Calculated properties

Fe₃Ni₅ (Cmmm, no. 65) / MEAM (force field) / volume per atom: 11 A^3/atom
MoPtPdNi (P4mm) / r2SCAN / a: 2.722 angstrom / c-axis length: 7.545 angstrom
La₃NPBi (P2₁/m, no. 11), neutral V_{P}, 24-atom simulation cell / PBEsol / N(E) within ~0.4 eV of E_F: 0.422 states/eV per atom
Sr₂AgAuO₄ (C2/m, no. 12), neutral Ag_{Sr}, 24-atom simulation cell / r²SCAN+D3(BJ) (remark: doubtful) / cell spin magnetic moment: 1 Bohr magnetons
chromium nitride (I4/mmm, no. 139), Ti_{Cr}, substituted fraction x = 1/16 / PBEsol+DMFT / max. long-lived d moment (PM state): 2.794 Bohr magnetons / maximum equal-time d-shell moment: 3.028 Bohr magnetons
AuSn (P4/mmm) / PBEsol+D3(BJ) / N(E) within ~0.2 eV of E_F: 0.440 states/eV per atom / average electron speed at the Fermi level: 11.78 10⁵ m/s
Cu₄In₂SnSb (Pm, no. 6) / r2SCAN / bulk elastic modulus: 78 GPa
In4Ga2N5As (P1), neutral N vacancy (site 4 of 5), 24-atom cell, from the pure elements / BEEF-vdW (remark: doubtful: it includes the strain energy of another functional's geometry) / E_f: 0.4 eV
YAlSi(10-10) slab (P-62m, no. 189), film 18.1 angstroms in thickness / HSE06 / calculated bandgap: 0.0 eV
In₂Ga₂PSb₃(11-20) slab (P3m1, no. 156), film 6.5 angstroms in thickness / PBEsol / surface formation energy: 0.5 J/m^2
In3NP2 (P3m1), neutral In vacancy (next to 1 N), under +0.8% of biaxial strain in the (0001) plane ({111} on the underlying cubic axes), 24-atom cell / PBEsol / cell spin magnetic moment: 1.079 Bohr magnetons
CsAgCl3 (I4/mmm) / HSE06 / N(E) within ~0.4 eV of E_F: 0.056 states/eV per atom
RuCoNiAl(100) slab (I-4m2, no. 119), film 5.4 angstroms in thickness / HSE06 / calculated bandgap: 0.0 eV
GaAlS₃ (Cmc2₁, no. 36), neutral V_{Al}, 30-atom simulation cell / r²SCAN+D3(BJ) / cell spin magnetic moment: 2.996 Bohr magnetons / highest spin moment of any atom: 0.493 Bohr magnetons
Ta₃NbV(100) slab (C2/m, no. 12), film 13.2 angstroms in thickness / PBEsol / surface formation energy: 2.9 J/m^2
purple plague (AuAl₂), Zr_{Al}, substituted fraction x = 1/32 / TASK (remark: doubtful) / N(E) within ~0.4 eV of E_F: 0.291 states/eV per atom
Al₂NP(010) slab (Cm, no. 8), film 3.5 angstroms in thickness / LDA / electron affinity (EA): 3.3 eV
ordered HgSe₀.₄Te₀.₆(100) slab (I-4m2, no. 119), film 4.5 angstroms in thickness / HSE06 / valence band maximum below the vacuum level: 5.5 eV
Mg₃Si₂(100) slab (P4₃2₁2, no. 96), film 10.4 angstroms in thickness / HSE06 (remark: doubtful: it includes the strain energy of another functional's geometry) / surface formation energy: 0.7 J/m^2
Ti₅Sn₄ (P6₃/mcm, no. 193) / r2SCAN / N(E) within ~0.4 eV of E_F: 0.712 states/eV per atom
WPt₂Ni(100) slab (I4/mmm, no. 139), film 9.5 angstroms in thickness / rev-vdW-DF2 (remark: doubtful: it includes the strain energy of another functional's geometry) / surface formation energy: 2.8 J/m^2
chromium sulfide chloride (P3m1, no. 156) / HISS / calculated bandgap: 3.1 eV
L12 MnPt₃ (Pm-3m, no. 221), Li_{Mn}, substituted fraction x = 1/8 / PBEsol+DMFT / max. long-lived d moment (PM state): 3.983 Bohr magnetons / maximum equal-time d-shell moment: 4.085 Bohr magnetons
Cu3Au-type PtCu₃, Li_{Cu}, substituted fraction x = 1/24 / LDA / N(E) within ~0.4 eV of E_F: 0.474 states/eV per atom